{"formula": "Si(100)-(2×1), with one NH2 and one H on each dimer, and every NH2 on the same side of the row", "case": "surface Si atom (bonded to H and 2 Si, and to C of the adsorbate; 1.6 Å below the adsorbate-free surface's top heavy atom) beside reacted CO2 (inserted into a surface Si-Si bond), coverage 0.85 per nm²", "xc": "r²SCAN+rVV10", "remark": "other products may be lower", "d(Si–H) [Å]": 1.49, "Si–Si bond length [Å]": 2.35, "Si–C bond length to the adsorbate [Å]": 1.93}
{"formula": "bare hexagonal La2O3(0001)", "case": "ordered monolayer of the carboxylic acid C7H6O2 (R-COOH → RCOO* + H*, R = phenyl, H* on a surface anion)", "xc": "rev-vdW-DF2", "remark": "this kind of calculation missed its lab check; at one density or more, includes a rearrangement of the surface", "most stable coverage by energy per molecule (among 2.99, 3.74 and 4.99) [molecules/nm²]": 4.99}